First-principles data

m-HfO$_{2}$, hafnium-site niobium neighboring hafnium-site silicon, charge 0, spin 1/2, about C1 symmetry, nucleus: Si with 4 O at 1.64 to 1.72 Å, part of the defect, 3.81 Å from the atom with the most spin by DD-PBE0 on HSE06 geometries => integrated spin magnetization in the atom's Voronoi volume 0.001 electrons
GaSb (F-43m) with Mg on 1.56% of the Ga sites (2.7×10²⁰ cm⁻³), periodic array of neutral dopants, at the undoped r2SCAN+rVV10 lattice, no spin-orbit coupling by r2SCAN (remark: the same calculation in HSE06 missed its lab check) => absorption-edge blueshift 0.306 eV, optical m* for p-type carriers 0.313 m_0, bare free-carrier plasmon energy 1.10 eV
V$_{2}$N [P-31m], vanadium-site tantalum by r2SCAN => partial charge on tantalum from Bader analysis 0.87 e, μ(Ta) 0 Bohr magnetons, trace of the relaxation volume tensor 5.0 Å3, nearest Ta–N separation 2.06 Å
fourth transition state (TS4) of water attack on the Si-O bond of the SiO$_{2}$ model cluster Si(OSiH$_{3}$)(OH)$_{2}$-OSiH$_{3}$ in aqueous solution, 4 further explicit waters, in pure water, associative path; at this point: Si-O breaks by ωB97M-V/SMD//B3LYP-D4 => WBI of the Si–O bond to the leaving group 0.22, intrinsic atomic orbital (IAO) charge on the Si center 1.90 e, charge of the departing O atom in the intrinsic atomic orbital basis -0.87 e
HCHO on CH$_{2}$CHCHCH$_{2}$-precovered Ru(0001) (2.0 CH$_{2}$CHCHCH$_{2}$/nm²), 1.02 nm² cell by RPBE//rev-vdW-DF2 (remark: the same calculation in rev-vdW-DF2 missed its lab check on clean surfaces) => adsorption energy (negative values indicate binding) -0.57 eV, shift in adsorption energy vs. the clean surface (positive if weaker) 0.02 eV
Pd$_{2}$Si [P-62m], chlorine in an interstitial position, most stable site, Cl next to 9 Pd and 2 Si, host Si displaced off the lattice sites, Cl taken from Cl2 gas by r2SCAN (remark: not checked against measurements) => energy of solution ΔE$_{sol}$ (ZPE not included) 2.14 eV, ZPE-corrected solution energy 2.16 eV
a-InGaZnO$_{4}$ (cooling rate 270 K/ps), O atom (neighbours Ga at 1.86 Å (which has 4 O), Zn at 1.96 Å (5 O), In at 2.22 Å (6 O), In at 2.30 Å (5 O); 1.55 Å from the defect) at an O vacancy (charge +2; the missing O was bonded to 3 In and 1 Zn; nearest metals In at 1.8 Å, Zn at 2.2 Å, In at 2.4 Å, In at 2.6 Å and Zn at 3.3 Å), 1 eV broadening, energy scale calibrated to ZnO's measured peak by LAK with a full core hole on r²SCAN geometries (remark: such values missed their lab check; a learned potential made the glass; includes a lasting rearrangement of the glass) => O K-edge onset energy (σ = 0.25 Mb) 532.15 eV, E$_{centroid}$ (O K-edge XAS, 528–548 eV) 538.55 eV, X-ray absorption peak energy E$_{p}$ (O K edge, 1st of 2 peaks) 534.1 eV, O K-edge NEXAFS peak energy (2nd peak out of 2) 543.4 eV
amorphous HfOF2, ligand transfer F* + Si(CH3)4 → CH3* + SiF(CH3)3, which hands CH3 to a top Hf atom (originally bonded to 6 F), 1.39 nm² cell by HSE06-D3(BJ)//r²SCAN+rVV10 (remark: not checked against measurements; one site of one small amorphous model) => E$_{ads}$ before reaction (negative = bound) -0.86 eV, energy of the separated products relative to the separated reactants 0.70 eV, ΔE$_{rxn}$ (separated reactants → adsorbed products, before desorption) -0.05 eV, product desorption energy 0.75 eV